the rubidium silver vanadium sulfide Rb2AgVS4 (space group #70) was studied in r2SCAN+rVV10, where its electron mass parallel to the a-axis equals 4.1 m0, its me*[010] equals 4.5 m0 and its electron effective mass along the c axis equals 8.4 m0. Within r2SCAN+rVV10, C14H18Cl2N2 (space group #5) is found to have a me*[010] of 2.1 m0 and an electron effective mass along the c axis of 2.3 m0. Within DFT (r2SCAN), CsSbTeO6 (space group #74) is found to have an electron mass parallel to the a-axis of 0.28 m0, an electron effective mass along the c axis of 0.30 m0 and a me*[010] of 0.30 m0. Within r2SCAN+rVV10, YI3 (yttrium triiodide) (space group #148) is found to have an in-plane (ab) electron effective mass of 1.1 m0 and an electron effective mass along the c axis of 28 m0. Within DFT (r2SCAN), MoO(P2O7) (space group #14) is found to have an electron mass parallel to the a-axis of 1.6 m0. Within DFT (r2SCAN), the lithium hafnium oxide Li6Hf2O7 (space group #15) is found to have an electron effective mass at 3° from the a axis of 0.62 m0, a me*[010] of 0.77 m0 and an electron effective mass at 3° from the normal to the ab plane of 3.3 m0. LiTl(NO3)2 (space group C2/c) was studied in DFT (r2SCAN), where its me*[010] equals 3.0 m0, its conduction-band effective mass along the bc-plane normal equals 3.4 m0 and its electron effective mass along the c axis equals 10 m0. Within r2SCAN+rVV10, the rubidium bismuth copper chloride RbBiCu2Cl6 (space group #148) is found to have an in-plane (ab) electron effective mass of 0.62 m0 and an electron effective mass along the c axis of 3.4 m0. the rubidium cerium selenide RbCeSe2 (space group #166) was studied in r2SCAN+rVV10, where its in-plane (ab) electron effective mass equals 11 m0. BaCuCmO2(BO3) (space group #100) was studied in DFT (r2SCAN), where its in-plane (ab) electron effective mass equals 0.70 m0 and its electron effective mass along the c axis equals 43 m0. the lithium strontium bromide Li2SrBr4 (space group #12) was studied in r2SCAN+rVV10, where its electron effective mass at 29° from the normal to the ab plane equals 0.36 m0, its me*[010] equals 0.37 m0 and its effective mass mn* for electrons 6° away from [10−1] equals 0.41 m0. Within r2SCAN+rVV10, (N2H5)2(C2N8) (space group #2) is found to have an electron effective mass m* along a direction tilted 16° from the reciprocal axis a* of 3.3 m0, an electron mass 20° off the c-axis of 5.6 m0 and an electron effective mass at 15° from the b axis of 18 m0.